First-principles data

According to HISS, Ca3 In8 Mg3 in C2/m, No. 12 has a density of states within about 0.4 eV of the Fermi level of 0.283 states/eV per atom. At the DFT (LDA) level, Ni2Si in P-62m shows a density of states within about 0.4 eV of the Fermi level of 0.440 states/eV per atom. According to DFT (r2SCAN), a Bi atom occupying an Y lattice site in Cl1 H1 Y1 Zr1 in R3m, No. 160 (on 1 of 7 sublattice sites) has a substitution energy of -1.07 eV. According to MACE-MPA-0 (machine-learned potential), a Cl atom occupying an O lattice site in Cu3 F4 H2 O2 in P2$_1$/c, No. 14 (on 1 of 8 sublattice sites) (remark: not the ground state) has a substitution energy of 1.34 eV. At the HSE12s level, the (100) surface of FePd2Ni5 in I4/mmm (7.3 Å film) shows a work function of 4.34 eV. At the DFT (PBEsol) level, the (110) surface of Fr3Bi in Fm-3m (13.3 Å film) shows a surface energy of 0.13 J/m². At the PBEsol+DMFT level, Co1 In4 Pd1 in P4/mmm, No. 123 shows a largest lasting moment of a d shell in the paramagnet of 0.386 μB, a largest instantaneous moment of a d shell of 1.423 μB and a mass enhancement of the quasiparticles of 1.403. According to DFT (PBEsol), Ge2 Ni3 Si1 Ti3 in P-62m, No. 189 has a volume of 13.2 Å³ per atom.